At the DFT-HSE06 level, a (10-10)-oriented surface of zirconium nickel gallium antimonide Zr2Ni4GaSb (space group P-3m1) (thickness t = 10.7 Å) shows a theoretical energy gap of 0.0 eV. According to DFT-PBEsol, Ge7Sb (space group R3m) has a theoretical energy gap of 0.0 eV. At the optPBE-vdW level, a (110)-oriented surface of Mn2CoSn intermetallic (space group F-43m) (thickness t = 8.4 Å) shows a theoretical energy gap of 0.0 eV. At the DFT-HSE06 level, the (11-20) surface of MgV4AlC2 (space group P-6m2) (4.4 Å film) shows a theoretical energy gap of 0.0 eV. According to HSE03, the indium tin selenide InSn3Se4 (space group P4/mmm) has a theoretical energy gap of 0.0 eV. At the DFT-r2SCAN level, the NaCl-type GdBi(001) surface (thickness t = 15.7 Å) shows a theoretical energy gap of 0.0 eV. At the DFT (LDA) level, GeSi2 (space group Pmna) shows a theoretical energy gap of 0.2 eV. According to DFT-HSE06, a (100)-oriented surface of rubidium palladium hydride Rb2PdH4 (space group P4_2/mnm) (thickness t = 14.5 Å) has a theoretical energy gap of 4.1 eV.